Calculated properties

With r2SCAN meta-GGA, we obtain for In$_{5}$Ga$_{2}$AlP$_{8}$ in Pm (remark: doubtful: it includes the strain energy of another functional's geometry) an enthalpy of formation of -0.44 eV per atom. Calculations on HfZrO$_{4}$ (100) in Pmmn (t$_{film}$ = 5.4 Å) with PBE0@PBE yield a computed minimum direct band gap of 5.061 eV. With DFT (PBEsol), we obtain for AuCuSn$_{2}$ in P3m1 (remark: doubtful) a density of states within about 0.4 eV of the Fermi energy of 0.325 states/eV per atom. With PBE0@PBE, we obtain for neutral antisite germanium on the tin sublattice (Ge$_\text{Sn}$) in Sn$_{2}$GeSe$_{6}$ in C2/m (27-site supercell) a computed widest DOS gap near the Fermi level E$_{F}$ of 1.146 eV and a computed highest occupied to lowest unoccupied eigenvalue gap of 1.146 eV. With DFT (PBEsol), we obtain for Sc$_{6}$YGaN$_{8}$ in P$\bar{1}$ (remark: doubtful: it relaxed to a cell whose proportions differ from the given one's by over 8%) an enthalpy of formation of -1.76 eV per atom. Calculations on P substituting for Te (next to 3 Cd and 1 Mg) in MgCdTe2 in R3m (under +0.75% of biaxial strain in the (0001) plane ({111} on the underlying cubic axes), 1 in 14) with DFT (PBEsol) yield a lattice parameter a of 4.613 Å, a lattice parameter c of 21.90 Å, a mean distance between the dopant and its 4 nearest neighbours of 2.510 Å and a volume change per atom of -1.320 %. Calculations on a neutral N vacancy (next to 6 Sc) in Sc3Y2N5 in I4/mmm (50-atom cell, from the pure elements) with r²SCAN+D3(BJ) (remark: doubtful: it includes the strain energy of another functional's geometry) yield a formation energy of 3.79 eV. With HSE06@PBE, we obtain for a sheet of BiSb3Se2Te4 in Pm (1 layer) an electron affinity of 4.07 eV.